5-atom Zn nanocluster on Mo(110) with O occupying threefold hollows in a (2×1) superstructure at 50% of a monolayer, most stable flat-lying geometry
functional: r2SCAN+rVV10
remark: the flat form isn't level
r_min(Zn-Zn) within the cluster: 2.51 Å
min. distance to a surface oxygen atom: 2.21 Å
total Bader charge of the cluster: 0.78 e
total Hirshfeld spin moment of the cluster: 0.0 μB
cluster/support interaction energy with the isolated cluster kept at its adsorbed geometry (positive for attraction): 6.01 eV

breaking of the Ge-O bond in a cluster model of GeO, Ge(OH)-OGeOH, by HF with H3O⁺ participation in the aqueous phase, extra explicit H2O: 3, etchant: 1 mol/L, preassociated, mechanism: associative
functional: LC-ωPBE-D3(BJ)/SMD//B3LYP-D4
remark: this method missed its lab check; no saddle was found, so a constrained structure stands in for it
first transition-state free energy referenced to the reactants at infinite separation (germanium–oxygen bond formation, 25 °C): 18.8 kJ/mol

heavily doped GaP (F-43m) with 1.56% substitution of P by Se ([Se] = 3.9×10²⁰ cm⁻³), regularly spaced neutral dopants, constrained to the pristine r2SCAN cell, no SO coupling
functional: TASK on r2SCAN geometries
remark: not checked against measurements
conduction band energy at the L point with respect to the CBM in the pristine host: 0.232 eV
doping-induced shift of the L valley relative to the conduction band edge: 0.020 eV
energy of the Γ valley above the CBM (undoped): 0.797 eV
Gamma-valley energy shift with respect to the CB edge due to doping: 0.032 eV

ordered AlSb0.5As0.5 in P-4m2, No. 115, Cl(Sb) defect, alloy with an ordered atomic arrangement
functional: DD-RSH-CAM
nearest-neighbour Cl–Al distance, charge state +2: 2.40 Å
off-center distance of the Cl dopant, charge state +2: 0.41 Å
nearest-neighbour Cl–Al distance, charge state 0: 2.31 Å
off-center distance of the Cl dopant, charge state 0: 1.06 Å

Mo-doped Σ7 (321)[-111] symmetric tilt grain boundary in fcc Ir, areal solute density 1/0.83 nm⁻²
functional: DFT-PBEsol
remark: only its sign in r2SCAN was checked against measurements
Rice-Wang change in cleavage work per impurity atom (negative when embrittling), impurity at its minimum-energy site on either cleaved surface: -0.24 eV

interstitial C at the coincidence heterointerface joining Al-terminated θ-phase CuAl2(001) to Ta-terminated WC-structured TaN(0001), A = 1.08 nm² per solute, coincidence lattice of 3:15 surface meshes, azimuthal rotation 15°, TaN strained by 0.1% and -3.7%
functional: DFT-PBEsol
remark: not checked against measurements; an idealized interface, with no sites tried inside the TaN
minimum segregation energy over all sites, referenced to an interstitial site in bulk CuAl2 (negative = attractive): -0.50 eV

reaction SiH3N(CH3)2* → N(CH3)2* + SiH3* on Si-terminated PtSi(011) (axes b < a < c) precovered with 5.1 F per nm², slab cell with a surface area of 1.58 nm²
functional: r2SCAN+rVV10//rev-vdW-DF2
remark: the same calculation in rev-vdW-DF2 missed its lab check on clean surfaces' barriers; the surface itself rearranges; the layer rearranges into a higher form than its reference, and a lower one may exist; it binds differently on the clean surface
change in transition-state energy from the clean surface, with both energies relative to the gas: 1.24 eV

wurtzite AlN in P63mc, B on Al's site next to interstitial N, charge +1, Cs symmetry, local vibrational mode: the 2nd highest of 2, mostly of atoms other than the defect's N and B, in a phonon gap
functional: HSE06 at r2SCAN's lattice
remark: its lab check passed, but had no case like this; the ground state's spin is unsure
harmonic frequency: 591 cm⁻¹

anatase TiO2(101) after fluorination to 10.3 F nm⁻², reaction Ti* + 4 F* + 4 Ga(NMe2)3(g) → Ti vacancy + Ti(NMe2)4(g) + 4 GaF(NMe2)2(g) at a top Ti atom (originally bonded to 4 O and 2 F), 1.16 nm² slab cell
functional: r2SCAN+rVV10
remark: this method missed its lab check on which materials etch
total reaction energy per atom removed: 4.82 eV

gas-phase dissociation InF3(NHMe2) → InF2(NHMe2) + F
functional: CCSD(T)//ωB97X-D3(BJ)
remark: not checked against measurements
ΔE_diss(0 K): 4.92 eV

reaction of [Pt(C2H3N3)(H2O)3]²⁺ with C2H3N3 in water to give [Pt(C2H3N3)2(H2O)2]²⁺ and H2O, ligand, in any protonation state: 1,2,4-triazole
functional: ωB97M-V/SMD//B3LYP-D4 with no outer waters
remark: this method missed its lab check; the method's mean absolute error on like measurements is 9.3 log units
binding constant expressed as log10 K at 25 °C: 11.4
standard-state reaction Gibbs free energy (25 °C): -65.1 kJ/mol

AlSb in F-43m, Ge on Al's site at the Sb core of the 90° Shockley partial, Burgers vector 1/6⟨112⟩, line along ⟨110⟩, glide plane (111), core structure: glide set, with the double-period reconstruction, one defect per 17.5 Å of line
functional: DFT-r2SCAN
remark: this method missed its lab check in Si
dislocation binding energy of the defect with charge 0, positive if attractive: 0.40 eV

Ta2AlC in P63/mmc, No. 194, V_Al–F complex, 2 Al and 2 Ta around the F atom, energy to form the vacancy counted, F2 gas as the F source, removed Al placed in a pure Al reservoir
functional: DFT-r2SCAN
remark: not checked against measurements
solution energy without ZPE correction: -0.65 eV
E_sol (with ZPE): -0.63 eV

gaseous WOCl4(py), name: tetrachlorooxo(pyridine)tungsten
functional: G0W0@ωB97X-D3(BJ)//ωB97X-D3(BJ)
remark: not checked against measurements
ionisation energy of occupied level 1, counted from the highest, degenerate levels grouped: 10.4 eV
ionisation energy of occupied level 2, counted from the highest, degenerate levels grouped: 10.6 eV
ionisation energy of occupied level 3, counted from the highest, degenerate levels grouped: 11.0 eV
ionisation energy of occupied level 4, counted from the highest, degenerate levels grouped: 11.2 eV
ionisation energy of occupied level 5, counted from the highest, degenerate levels grouped: 11.3 eV
ionisation energy of occupied level 6, counted from the highest, degenerate levels grouped: 11.3 eV

lone Sb adatom on stepped Hf(0001) at the B step (triangular microfacet)
functional: transition-state theory on PBEsol
remark: the same calculation in r2SCAN+rVV10 missed its lab check on barriers; only a scale, as the barrier is under 3 kT
adatom jump rate per path on the terrace at 250 °C: 2e+11 s⁻¹
adatom jump rate per path on the terrace at 400 °C: 3.2e+11 s⁻¹

gaseous SiMe3(NHtBu), name: (tert-butylamino)trimethylsilane
functional: binary-encounter-Bethe (BEB) theory on G0W0 levels//ωB97X-D3(BJ)
remark: not checked against measurements
total electron ionization cross section at 70 eV: 27.6 Å²
total electron ionization cross section at 100 eV: 26.6 Å²
total electron ionization cross section at 200 eV: 20.7 Å²
total electron ionization cross section at 500 eV: 12.0 Å²
total electron ionization cross section at 1000 eV: 7.21 Å²